Calculated properties

MoNi5 [F-43m], W(Mo), 1 in 4 by hybrid DFT (HSE06) → density of states within about 0.4 eV of the Fermi energy 0.602 states/eV per atom
MoCr2 [P6_3/mmc] by HISS → density of states within about 0.4 eV of the Fermi energy 0.678 states/eV per atom
Hf2Ta2AlC3 [P6_3/mmc] by rSCAN → density of states within about 0.4 eV of the Fermi energy 0.241 states/eV per atom
Ca2PtAl3 [R-3m] by rev-vdW-DF2 → density of states within about 0.4 eV of the Fermi energy 0.461 states/eV per atom